Computed values

Within DFT (r2SCAN), 4H-SiC (space group P6₃mc) with 0.781% of the Si atoms replaced by N (3.8×10²⁰ cm⁻³) (periodic array of neutral dopants, site beside 4 C (quasi-cubic), at the undoped r2SCAN lattice, site symmetry m, no spin-orbit coupling) (remark: not checked against measurements; another form is close in energy, and other methods may prefer it) is found to have a calculated centroid of the lowest minority-spin in-gap impurity band above the VBM of 0.31 eV, a calculated E$_{min}$(IB, minority spin) − E$_{VBM}$ for the lowest in-gap impurity band of 0.19 eV, a calculated upper edge of the lowest minority-spin in-gap impurity band above the VBM of 0.45 eV, an occupancy f of the lowest minority-spin impurity band (IB) in the gap of 100 %, a N contribution to the lowest impurity band within the band gap, minority-spin channel of 19 % and a site-projected weight on the neighbors of N (lowest in-gap impurity band, minority spin) of 24 %.
Within TASK on r2SCAN geometries, Ta-doped Zn$_{2}$SnO$_{4}$ (P$_{4122}$), 12.5% Ta_Zn, 3.1×10²¹ cm⁻³ (periodic array of neutral dopants, site beside 6 O, at the undoped r2SCAN lattice, site symmetry 1, no spin-orbit coupling) (remark: not checked against measurements; its carriers are neither clearly free nor bound) is found to have a calculated centroid of the lowest minority-spin in-gap impurity band above the VBM of 0.25 eV, a calculated E$_{min}$(IB, minority spin) − E$_{VBM}$ for the lowest in-gap impurity band of 0.12 eV, a calculated upper edge of the lowest minority-spin in-gap impurity band above the VBM of 0.37 eV, an occupancy f of the lowest minority-spin impurity band (IB) in the gap of 100 %, a Ta contribution to the lowest impurity band within the band gap, minority-spin channel of 1 % and a site-projected weight on the neighbors of Ta (lowest in-gap impurity band, minority spin) of 10 %.